crystal & system & theory & remark & adsorption energy before reaction (negative if bound) [eV] & reaction energy (from the separated reactants to the separated products) [eV] & reaction energy (from the separated reactants to the adsorbed products, before desorption) [eV] & desorption energy of the gaseous product [eV] \\
\hline
H-terminated Si(100)-(2×1) with one H per dimer atom & reaction Si-H* + Si2H6 → Si-SiH3* + SiH4 (ligand exchange on a hydrogen-ended surface), 1.18 nm² cell & HSE06-D3(BJ)//r2SCAN+rVV10 with a ωB97M-V cluster correction & not checked against measurements & -0.51 & -0.38 & -0.58 & 0.21 \\